formula & case & theory & remark & minimum recoil energy for ejection [eV] & E_th(recoil)/E_removal(frozen atoms) \\
\hline
H-terminated Si(111) (one H per surface Si) after addition of 0.9 HF per nm² & recoil ejection of SiF from the surface, kick along the outward normal to the group SiF as a whole, which has 3 Si-Si bonds to the surface and whose Si lies 1.63 Å below the highest atom, 1.15 nm² cell at 0 K & r2SCAN molecular dynamics & this method missed its lab check on differences between elements' cohesive energies; the threshold for a recoil of one of its atoms alone could be quite different & 8.79 & 1.33 \\